Simulation summary

Interstitial O in ZrC (Fm-3m) (most stable site, O takes a site of C and pushes that atom out, O next to 6 Zr and 1 C, host C displaced off the lattice sites) was studied in DFT (r2SCAN), where its ħω_min of the three O normal modes (frozen host) equals 40 meV, its O LVM energy (middle of 3 modes, fixed host) equals 43 meV and its vibrational quantum hν of O in a rigid host (stiffest of three modes) equals 43 meV. Within DFT (r2SCAN), O in an interstitial position (Oᵢ) in VSi₂ (vanadium disilicide) (P6₂22) (a further low-energy site, O surrounded by 2 Si and 1 V, offset 1.39 Å from the closest undisplaced Si position) is found to have a ħω_min of the three O normal modes (frozen host) of 28 meV, an O LVM energy (middle of 3 modes, fixed host) of 79 meV and a vibrational quantum hν of O in a rigid host (stiffest of three modes) of 80 meV.